Calculated properties

Within PBEsol on HSE06 geometries, substitutional C on the O site neighboring a Cu interstitial defect in low quartz (O2Si) (charge 0, spin 1/2, about C1 symmetry, nucleus: O with 2 Si at 1.60 to 1.63 Å, 2.77 Å from the atom with the most spin) is found to have an a_iso(¹⁷O) of -15.4 MHz, a ¹⁷O dipolar hyperfine coupling T (A∥ = a_iso + 2T) of -4.09 MHz, a CQ(¹⁷O) of -4.75 MHz and a site spin magnetisation (Voronoi-cell integration) of 0.028 electrons. Within DD-PBE0 on HSE06 geometries, an In vacancy defect in c-In2O3 (charge +1, spin 1, on the In site with 6 O at a mean 2.19 Å, about C1 symmetry, nucleus: O with 3 In at 2.07 to 2.13 Å, 2.98 Å from the atom with the most spin) (remark: a lower, rearranged state exists; the state is in doubt) is found to have an a_iso(¹⁷O) of -2.93 MHz, a ¹⁷O dipolar hyperfine coupling T (A∥ = a_iso + 2T) of -2.88 MHz, a CQ(¹⁷O) of 5.52 MHz and a site spin magnetisation (Voronoi-cell integration) of 0.036 electrons. Substitutional Al on the Ga site neighboring the O self-interstitial in GaInO4Zn (#10) (Ga and Zn ordered in rows, charge +1, spin 1/2, about Cs symmetry, nucleus: O with 1 O at 1.31 Å, 1 Al at 1.95 Å and 1 In at 2.36 Å, part of the defect and with the most spin) was studied in PBEsol on HSE06 geometries, where its a_iso(¹⁷O) equals -16.7 MHz, its ¹⁷O dipolar hyperfine coupling T (A∥ = a_iso + 2T) equals -67.3 MHz and its site spin magnetisation (Voronoi-cell integration) equals 0.399 electrons. Within HSE06, substitutional C on the O site in monoclinic HfO2 (#14) (charge -1, spin 1/2, on the O site with 4 Hf at a mean 2.20 Å, about C1 symmetry, nucleus: O with 4 Hf at 2.13 to 2.27 Å, 2.66 Å from the atom with the most spin) (remark: this charge is never the stable one) is found to have an a_iso(¹⁷O) of -8.05 MHz, a ¹⁷O dipolar hyperfine coupling T (A∥ = a_iso + 2T) of -4.31 MHz, a CQ(¹⁷O) of -0.73 MHz, an asymmetry parameter η of 0.53, a site spin magnetisation (Voronoi-cell integration) of 0.025 electrons and a PAW-sphere s spin population of the atom of 0.001 electrons. Substitutional Si on the Al site neighboring an Al vacancy defect in alpha-Al2O3 (#167) (charge 0, spin 1, about C1 symmetry, nucleus: O with 3 Al at 1.87 to 1.94 Å, with the most spin, mean of 2 alike) was studied in PBEsol on HSE06 geometries, where its a_iso(¹⁷O) equals -13.7 MHz, its ¹⁷O dipolar hyperfine coupling T (A∥ = a_iso + 2T) equals -45.6 MHz, its CQ(¹⁷O) equals -8.72 MHz and its site spin magnetisation (Voronoi-cell integration) equals 0.592 electrons. Interstitial O in rutile SnO2 (P42/mnm) (charge +1, spin 1/2, about C1 symmetry, nucleus: O with 3 Sn at 2.05 to 2.10 Å, 2.67 Å from the atom with the most spin) was studied in r2SCAN on HSE06 geometries (remark: in a test radical the isotropic part was over 25% off the all-electron value), where its a_iso(¹⁷O) equals -4.36 MHz and its ¹⁷O dipolar hyperfine coupling T (A∥ = a_iso + 2T) equals -2.67 MHz. Substitutional Al on the Si site in N2OSi2 (#36) (charge +1, spin 1, about C1 symmetry, nucleus: O with 2 Si at 1.61 to 1.64 Å, 2.71 Å from the atom with the most spin) was studied in DD-PBE0 on HSE06 geometries, where its a_iso(¹⁷O) equals -2.16 MHz, its ¹⁷O dipolar hyperfine coupling T (A∥ = a_iso + 2T) equals -2.76 MHz, its CQ(¹⁷O) equals -5.42 MHz and its site spin magnetisation (Voronoi-cell integration) equals 0.028 electrons. Within DD-PBE0 on HSE06 geometries, Ag on Zn's site in wurtzite ZnO (P63mc) (charge +1, spin 1, about Cs symmetry, nucleus: O with 3 Zn at 1.95 to 2.00 Å and 1 Ag at 2.09 Å, 2.09 Å from the atom with the most spin, mean of 2 alike) is found to have an a_iso(¹⁷O) of -11.2 MHz, a ¹⁷O dipolar hyperfine coupling T (A∥ = a_iso + 2T) of -13.2 MHz, a CQ(¹⁷O) of -2.52 MHz and a site spin magnetisation (Voronoi-cell integration) of 0.195 electrons. Substitutional Al on the Si site in HfO4Si (#141) (charge +1, spin 1, about C2 symmetry, nucleus: O with 1 Si at 1.63 Å and 2 Hf at 2.11 to 2.32 Å, 2.75 Å from the atom with the most spin, mean of 2 alike) was studied in PBEsol on HSE06 geometries (remark: a lower, rearranged state exists; not a gapped ground state in this method), where its a_iso(¹⁷O) equals -1.54 MHz, its ¹⁷O dipolar hyperfine coupling T (A∥ = a_iso + 2T) equals -2.64 MHz, its CQ(¹⁷O) equals 2.50 MHz and its site spin magnetisation (Voronoi-cell integration) equals 0.044 electrons. Within PBEsol on HSE06 geometries, substitutional Ti on the Hf site in HfO4Zr (#7) (polar orthorhombic phase, Hf and Zr in alternate (001) planes, charge +2, spin 1, about C1 symmetry, nucleus: O with 1 Ti at 1.90 Å, 1 Zr at 2.25 Å and 1 Hf at 2.53 Å, 2.75 Å from the atom with the most spin) (remark: a lower, rearranged state exists) is found to have an a_iso(¹⁷O) of -15.6 MHz, a ¹⁷O dipolar hyperfine coupling T (A∥ = a_iso + 2T) of -31.9 MHz, a CQ(¹⁷O) of -5.81 MHz and a site spin magnetisation (Voronoi-cell integration) of 0.426 electrons. Within PBEsol on HSE06 geometries, an O vacancy defect in monoclinic O2Zr (#14) (charge -1, spin 1/2, on the O site with 4 Zr at a mean 2.21 Å, about C1 symmetry, nucleus: O with 3 Zr at 2.02 to 2.11 Å, 2.1 Å from the atom with the most spin) is found to have an a_iso(¹⁷O) of 0.33 MHz, a ¹⁷O dipolar hyperfine coupling T (A∥ = a_iso + 2T) of -1.85 MHz, a CQ(¹⁷O) of 0.36 MHz and a site spin magnetisation (Voronoi-cell integration) of 0.037 electrons. Within r2SCAN on HSE06 geometries, substitutional N on the O site in cubic O3Y2 (charge +3, spin 1, about C1 symmetry, nucleus: O with 4 Y at 2.24 to 2.35 Å, 2.94 Å from the atom with the most spin) (remark: this charge is never the stable one; in a test radical the isotropic part was over 25% off the all-electron value) is found to have an a_iso(¹⁷O) of -1.49 MHz and a ¹⁷O dipolar hyperfine coupling T (A∥ = a_iso + 2T) of -1.56 MHz. Cu on Ga's site in β-Ga2O3 (C2/m) (charge -1, spin 1/2, on the Ga site with 6 O at a mean 2.00 Å, about C1 symmetry, nucleus: O with 2 Ga at 1.82 Å and 1 Cu at 1.95 Å, 1.95 Å from the atom with the most spin) was studied in PBEsol on HSE06 geometries, where its a_iso(¹⁷O) equals -67.8 MHz, its ¹⁷O dipolar hyperfine coupling T (A∥ = a_iso + 2T) equals -11.6 MHz, its CQ(¹⁷O) equals 7.11 MHz and its site spin magnetisation (Voronoi-cell integration) equals 0.074 electrons. Within DD-PBE0 on HSE06 geometries, an O interstitial defect neighboring an O interstitial defect in 4H-CSi (#186) (4H polytype, charge +1, spin 1/2, about Cs symmetry, nucleus: O with 1 C at 1.42 Å and 1 Si at 1.58 Å, part of the defect, 2.27 Å from the atom with the most spin) (remark: this charge is never the stable one) is found to have an a_iso(¹⁷O) of -55.8 MHz, a ¹⁷O dipolar hyperfine coupling T (A∥ = a_iso + 2T) of -5.11 MHz, a CQ(¹⁷O) of -8.40 MHz and a site spin magnetisation (Voronoi-cell integration) of 0.037 electrons. Within PBEsol on HSE06 geometries, an oxygen divacancy in hexagonal GeO2 (charge -1, spin 1/2, about C2 symmetry, nucleus: O with 2 Ge at 1.73 to 1.75 Å, 6.28 Å from the atom with the most spin, mean of 2 alike) is found to have an a_iso(¹⁷O) of -9.18 MHz, a ¹⁷O dipolar hyperfine coupling T (A∥ = a_iso + 2T) of -0.61 MHz, a CQ(¹⁷O) of -7.44 MHz and a site spin magnetisation (Voronoi-cell integration) of 0.005 electrons. Substitutional B on the Mg site in B1 MgO (charge 0, spin 1/2, about C3v symmetry, nucleus: O with 5 Mg at 1.96 to 2.06 Å, 2.76 Å from the atom with the most spin, mean of 3 alike) was studied in PBEsol on HSE06 geometries, where its a_iso(¹⁷O) equals -45.9 MHz, its ¹⁷O dipolar hyperfine coupling T (A∥ = a_iso + 2T) equals -4.16 MHz, its CQ(¹⁷O) equals 1.26 MHz and its site spin magnetisation (Voronoi-cell integration) equals 0.040 electrons.